Calculated properties

Ca3MgO4 in Cmmm, -1.6% uniaxial strain along [001] by r²SCAN+D3(BJ) (remark: without LO-TO splitting) → highest phonon wavenumber at q = 0 (without LO–TO splitting) 551 cm-1